We ran DFT (LDA) on TaSn2SSe5 (space group P3m1) (-2.25% biaxial strain in the (0001) plane) and found that its D(E) averaged from about 0.2 eV below to about 0.2 eV above E_F is 0.261 states/eV per atom.
We ran MS0 on T′-lanthanum cuprate (space group I4/mmm) (-0.8% isotropic strain within the (100) plane) and found that its D(E) averaged from about 0.2 eV below to about 0.2 eV above E_F is 0.103 states/eV per atom.